Computed values

- tetragonal Y4Ge2N in I4/mmm: optB86b-vdW DOS near E_F (about ±0.2 eV) 0.727 states/eV per atom
- cubic Li2NaZnF6 in Fm-3m: r2SCAN (remark: doubtful: the average over energy may be far from the value at the Fermi level itself, and can even change the other way) DOS near E_F (about ±0.2 eV) 0.829 states/eV per atom
- SnPbGe2Te6 in P312, +1% biaxial strain in the (0001) plane: r2SCAN+SOC DOS near E_F (about ±0.2 eV) 0.297 states/eV per atom
- cubic ScCu4Cd in F-43m, (110) in-plane biaxial strain of +2.4%, no out-of-plane cell relaxation: r2SCAN DOS near E_F (about ±0.2 eV) 0.474 states/eV per atom, strain-induced change in total energy 14.06 meV per atom, mean in-plane stress (negative in compression) 6.157 GPa